Calculated properties

SrCaSi (space group Pnma, #62) by HSE06 => theoretical energy gap 0.87 eV
chalcopyrite-type ZGP by r2SCAN (remark: doubtful: it includes the strain energy of another functional's geometry) => ΔEf -0.28 eV/atom; vs expt.: formation enthalpy = -96.7 kJ/mol
Sn2Si4C5Ge (space group P3m1, #156), Bi atom occupying a Si lattice site (Bi_Si) (site 4 of 4), 25% Bi by optB88-vdW => mean density of states in a window of roughly ±0.4 eV centred on EF 0.059 states/eV per atom
SnSiGe2 (space group P3m1, #156), neutral Li in an interstitial position (Li_i), 36-atom cell, from the pure elements by optB86b-vdW (remark: doubtful: it includes the strain energy of another functional's geometry) => E_form -0.21 eV
Ti4NbN5 (space group R-3m, #166), neutral antisite Ti on the Nb sublattice (Ti_Nb), 40-atom cell by PBEsol => mean outward displacement of first-shell atoms from the defect site -0.052 angstrom, max. displacement of host atoms 0.054 angstrom
indium(III) arsenide (InAs) by PBE (remark: doubtful) => polycrystalline P-wave velocity 3.725 km s⁻¹, shear sound speed (polycrystalline) 1.883 km s⁻¹, θD from elastic constants 203.1 K; vs expt.: longitudinal speed of sound = 4.2 km/s, transverse speed of sound = 2.35 km/s, Debye temperature = 249 K (sphalerite, 0 K)
Ga3Al3N5P (space group P3m1, #156), neutral Ga vacancy defect (Vac_Ga) (site 1 of 3), 36-atom cell by SCAN => mean density of states in a window of roughly ±0.4 eV centred on EF 0.218 states/eV per atom
gallium monosulfide (GaS), neutral Ga vacancy defect (Vac_Ga) in a sheet, 36-atom cell by PBE => vertical distance between the top and bottom atoms 4.703 angstrom, mean outward displacement of first-shell atoms from the defect site 0.111 angstrom, max. displacement of host atoms 0.792 angstrom
ScTaB2 (space group Pmn21, #31) by PET-OMat-S (machine-learned potential) => bulk modulus B0 185 GPa
BaPtSi3 (space group I4mm, #107), Rb atom occupying a Ba lattice site (Rb_Ba), 1 in 5 by r2SCAN => mean density of states in a window of roughly ±0.4 eV centred on EF 0.315 states/eV per atom
D022-TiGa3 (space group I4/mmm, #139), (100) surface, 7.5 Å film by r2SCAN (remark: doubtful: it includes the strain energy of another functional's geometry) => surface energy γ 1.62 J/m^2
HfZrCN (space group R3m, #160), (11-20) surface, 4.9 Å film by PBEsol => average nearest-neighbour interatomic distance 2.181 angstrom, distance between the top and bottom atomic planes of the slab 3.294 angstrom, minimum interatomic distance 2.132 angstrom
cubic Mn3Ga (space group Fm-3m, #225), (110) surface, 6.0 Å film by PBEsol (remark: not the ground state; doubtful) => electron work function 4.80 eV
HfTiV2O8 (space group Immm, #71), N atom occupying an O lattice site (N_O) (next to 1 Ti and 2 V), 12.5% N by PBEsol => mean density of states in a window of roughly ±0.4 eV centred on EF 0.254 states/eV per atom, spin polarization near the Fermi level 73.15 %, net spin magnetic moment per cell 1 μB, maximum local spin moment 0.761 μB
ZrOSe (space group P4/nmm, #129), (100) surface, 7.3 Å film by PBEsol => surface energy γ 1.08 J/m^2
CaAl2Si2 (space group P-3m1, #164) by r2SCAN => mean density of states in a window of roughly ±0.4 eV centred on EF 0.103 states/eV per atom
ZrNi4As2 (space group P42/mnm, #136), Al atom occupying a Ni lattice site (Al_Ni), 12.5% Al by BLYP => mean density of states in a window of roughly ±0.4 eV centred on EF 0.571 states/eV per atom
cristobalite-type AlPO4 (space group I-4), (100) surface, 7.6 Å film by PBE => ionisation energy 8.38 eV
WMo3Te8 (space group Imm2, #44), neutral Te vacancy defect (Vac_Te) (site 2 of 4), 24-atom cell, from the pure elements by rVV10 => E_form 2.72 eV
HfZrTiN3 (space group Imm2, #44), neutral N vacancy defect (Vac_N) (site 3 of 3), 30-atom cell by PBEsol => mean density of states in a window of roughly ±0.4 eV centred on EF 0.402 states/eV per atom
Al4TeSeS2, neutral Se vacancy in a sheet, 32-atom cell, from the pure elements by MACE-MPA-0 (machine-learned potential) => E_form 3.21 eV
Heusler ScCu2In (space group Fm-3m), (110) surface, 8.9 Å film by PBEsol => electron work function 4.03 eV
inverse spinel dimagnesium titanate (space group Imma, #74), neutral antisite Mg on the Ti sublattice (Mg_Ti), 28-atom cell, from the pure elements by SevenNet-l3i5 (machine-learned potential) => E_form 6.16 eV
WMoS2Se2 (space group P-6m2), neutral S vacancy, under -1.5% of biaxial strain in the (0001) plane (on the ordered crystal's own axes), 24-atom cell by PBE+D3(BJ) => mean outward displacement of first-shell atoms from the defect site -0.043 angstrom, max. displacement of host atoms 0.050 angstrom
ThCr2Si2-type BaRh2As2 by PBEsol => mean density of states in a window of roughly ±0.2 eV centred on EF 0.631 states/eV per atom
In5GaSe4S2 (space group Cm, #8), freestanding sheet, 1 layer by r2SCAN+D3(BJ) => average nearest-neighbour interatomic distance 2.551 angstrom, vertical distance between the top and bottom atoms 5.396 angstrom, a-axis length 3.912 angstrom, b 20.36 angstrom
ReAg2Cl6 (space group R-3, #148), freestanding sheet, 1 layer by LDA => EA 5.95 eV
CdSnSb2 (space group R3m) by PET-OMat-S (machine-learned potential) (remark: without LO-TO splitting) => highest phonon wavenumber at q = 0 (without LO–TO splitting) 173 cm-1
Sb2SeTe2 (space group R3m, #160), freestanding sheet, 3 layers by HSE06@PBE (remark: doubtful) => ionisation energy 5.29 eV
FeNiB2 (space group Pmn21, #31), (010) surface, 10.1 Å film by PBE (remark: doubtful: it includes the strain energy of another functional's geometry) => surface energy γ 2.67 J/m^2
InAlPAs (space group Pm, #6) by PBE0 => theoretical maximum gap around the Fermi energy 2.423 eV, theoretical electronic gap between occupied and empty levels 2.423 eV
Si5CGe4 (space group Imm2, #44), (100) surface, 7.5 Å film by PBEsol => electron work function 4.78 eV